First-principles data

r²SCAN with HSE06 band edges predicts that a substitutional arsenic impurity at the phosphorus site in triclinic RuP3 in P-1 (Wyckoff 2i, x = 0.33, y = 0.08, z = 0.32, growth conditions giving the defect its lowest formation energy) has a defect formation energy E^f for a mid-gap Fermi level of 0.05 eV.
r²SCAN with HSE06 band edges predicts that a barium vacancy in tetragonal BaLa2PtO5 in P4/mbm (in the growth regime where the defect forms most readily) (remark: further charges may be stable) has a defect formation energy E^f for a mid-gap Fermi level of -0.34 eV.